Simulation summary

We ran PBEsol, with the gap widened to HSE06's on ZnGa2GeN4 (space group I-42m) and found that its electronic part of the relative permittivity after widening the bandgap to that of HSE06 is 5.3 and its total (electronic + ionic) dielectric constant with the gap shifted to that of HSE06 is 10.0.

We ran rev-vdW-DF2 on cubic perovskite RbMgF3 and found that its ρ is 4.06 g/cm^3 and its decomposition energy ΔEd (compound minus competing phases) is -17 meV per atom.

When Sc4Ir3 (space group R-3m) is calculated with r²SCAN+D4, the ΔHf is -1.00 eV atom⁻¹.

We ran r2SCAN on Ca3Cu4Zn4 (space group I-43m) and found that its compression modulus is 67 GPa.